Simulation summary

Cd<sub>4</sub>HgZnSe<sub>6</sub> (space group #156) was studied in SG4, where its C<sub>33</sub> equals 87.41 GPa, its C<sub>44</sub> equals 12.66 GPa, its Hill-averaged Poisson ratio equals 0.371, its longitudinal sound velocity v<sub>l</sub> (polycrystalline) equals 3.465 km/s, its transverse wave speed c<sub>T</sub> in a polycrystalline solid equals 1.567 km/s and its Θ<sub>D</sub> (elastic) equals 174.5 K.

Sc<sub>3</sub>As<sub>2</sub>Te (space group #164) was studied in GGA-PBEsol, where its C<sub>33</sub> equals 135.7 GPa, its C<sub>44</sub> equals 68.24 GPa, its Hill-averaged Poisson ratio equals 0.236, its longitudinal sound velocity v<sub>l</sub> (polycrystalline) equals 5.401 km/s, its transverse wave speed c<sub>T</sub> in a polycrystalline solid equals 3.176 km/s and its Θ<sub>D</sub> (elastic) equals 377.6 K.

Ba<sub>5</sub>Se<sub>4</sub>Te (space group #87) (on the lattice of Sr5Se4Te) was studied in r²SCAN, where its C<sub>33</sub> equals 172.0 GPa, its C<sub>44</sub> equals 10.86 GPa, its Hill-averaged Poisson ratio equals 0.335, its longitudinal sound velocity v<sub>l</sub> (polycrystalline) equals 4.306 km/s, its transverse wave speed c<sub>T</sub> in a polycrystalline solid equals 2.147 km/s and its Θ<sub>D</sub> (elastic) equals 225.1 K.

Within HSE, Ba<sub>4</sub>BiTe<sub>2</sub>Br (space group #139) is found to have a C<sub>33</sub> of 53.05 GPa, a C<sub>44</sub> of 10.70 GPa, a Hill-averaged Poisson ratio of 0.251, a longitudinal sound velocity v<sub>l</sub> (polycrystalline) of 3.017 km/s, a transverse wave speed c<sub>T</sub> in a polycrystalline solid of 1.740 km/s and a Θ<sub>D</sub> (elastic) of 163.5 K.